Compound & Symmetry & System & Functional & Result & expt. \\
\hline
ordered Si$_{0.5}$Ge$_{0.25}$Sn$_{0.25}$ & Pmma & - & LDA & a-axis lattice constant 4.000 Å; b 4.050 Å; c lattice constant 11.50 Å; ρ$_{calc}$ 4.413 g cm⁻³; avg. NN distance r$_{NN}$ 2.436 Å; minimum interatomic distance excluding H atoms 2.382 Å & - \\
H4Pb2CuO4Cl2 & P4mm & - & GGA-PBEsol & a-axis lattice constant 5.826 Å; c lattice constant 5.463 Å; ρ$_{calc}$ 5.524 g cm⁻³; avg. NN distance r$_{NN}$ 1.503 Å; ⟨d$_{NN}$⟩ for Cl 2.378 Å & a = 5.87, c = 5.494 Å (diaboleite), density = 5.41 g/cm³ (diaboleite, calculated from unit cell, X-ray) \\
delafossite InCuO$_{2}$ & R$\bar{3}$m & substitutional Sn on the In site, 14.3% Sn substitution & GGA-PBEsol & a-axis lattice constant 3.317 Å; c lattice constant 17.39 Å; ⟨d⟩ from the doped site to its 6 NNs 2.120 Å; per-atom volume change ΔV/V$_{0}$ 0.927 % & - \\
PtPdS$_{2}$ & Pmmm & substitutional P on the S site (next to 1 Pd and 3 Pt), 16.7% P substitution & GGA-PBE & a-axis lattice constant 3.505 Å; b 6.239 Å; c lattice constant 10.50 Å; ⟨d⟩ from the doped site to its 4 NNs 2.308 Å; per-atom volume change ΔV/V$_{0}$ 0.028 % & - \\
GeBiSbSe$_{4}$ & - & substitutional Sn on the Sb site in a sheet, 1 in every 4 substituted & GGA-PBEsol & a-axis lattice constant 3.978 Å; thickness excluding van der Waals radii 10.38 Å; ⟨d⟩ from the doped site to its 6 NNs 2.911 Å; relative variation of the area per atom -0.559 % & - \\
IrRu$_{5}$ & P$\bar{6}$m2 & substitutional Ag on the Ru site (site 2 of 3), 5% Ag substitution & GGA-PBEsol & a-axis lattice constant 2.702 Å; c lattice constant 12.87 Å; ⟨d⟩ from the doped site to its 12 NNs 2.699 Å; per-atom volume change ΔV/V$_{0}$ 0.858 % & - \\
WTaSe$_{4}$ & P$\bar{6}$m2 & substitutional P on the Se site (next to 3 Ta), 1 in every 16 substituted & rev-vdW-DF2 & a-axis lattice constant 3.372 Å; c lattice constant 12.95 Å; ⟨d⟩ from the doped site to its 3 NNs 2.442 Å; per-atom volume change ΔV/V$_{0}$ -0.551 % & - \\
ordered W$_{0.5}$Mo$_{0.5}$N & P3m1 & substitutional vanadium on the W site (site 2 of 3), 11.1% V substitution & GGA-PBE & a-axis lattice constant 2.947 Å; c lattice constant 18.88 Å; ⟨d⟩ from the doped site to its 4 NNs 1.965 Å; per-atom volume change ΔV/V$_{0}$ -0.389 % & - \\
Cd$_{3}$S$_{2}$Se & Cm & substitutional As on the Se site (site 1 of 2), 1 in every 6 substituted & GGA-PBEsol & a-axis lattice constant 15.54 Å; b 4.104 Å; c lattice constant 10.03 Å; ⟨d⟩ from the doped site to its 4 NNs 2.574 Å; per-atom volume change ΔV/V$_{0}$ -0.210 % & - \\
CuMnAl$_{2}$ & P4/mmm & - & GGA-PBEsol & a-axis lattice constant 2.798 Å; c lattice constant 6.510 Å; ρ$_{calc}$ 5.620 g cm⁻³; avg. NN distance r$_{NN}$ 2.557 Å; minimum interatomic distance 2.552 Å & - \\
ordered Ge$_{0.5}$Si$_{0.5}$O$_{2}$ & C222$_{1}$ & - & r²SCAN & a-axis lattice constant 7.034 Å; b 7.046 Å; c lattice constant 6.939 Å & - \\
ZnAl & P$\bar{6}$m2 & substitutional Sn on the Al site, 1 in every 18 substituted & GGA-PBEsol & a-axis lattice constant 2.816 Å; c lattice constant 4.592 Å; ⟨d⟩ from the doped site to its 12 NNs 2.898 Å; per-atom volume change ΔV/V$_{0}$ 2.044 % & - \\